Simulation summary

Q: What does rev-vdW-DF2 give for W in place of one Ti atom 0.8 Å below the Si/Ti-terminated TiSi(210) surface (axes b < c < a) (remark: this method missed its lab check on pure metals)?
A: The W-for-Ti substitution energy vs. solid tungsten and titanium is 1.17 eV and the ΔE$_{seg}$ (this site minus the equivalent site at 5.1 Å depth) is -0.21 eV.

Q: What does rev-vdW-DF2 give for S in place of one Mo atom 0.1 Å below the Mo/Si-terminated tetragonal MoSi2(110) surface (S relaxes off the site) (remark: this method missed its lab check on pure metals; metastable, as the impurity lies over 1 eV lower away from the site)?
A: The substitution energy of S for Mo (S referenced to gas-phase H$_{2}$S minus H$_{2}$, Mo to solid Mo) is 0.16 eV and the ΔE$_{seg}$ (this site minus the equivalent site at 4.6 Å depth) is -4.41 eV.

Task: estimate the BEEF-vdW on rescaled rev-vdW-DF2 geometries result for H in place of one N atom 4.8 Å below the N-terminated ε-TaN(10-11) surface (remark: the same calculation in rev-vdW-DF2 missed its lab check on pure metals).
Answer: substitution energy (H taken from gaseous ½ H2, N returned to gaseous NH3 minus 3/2 H2) 2.85 eV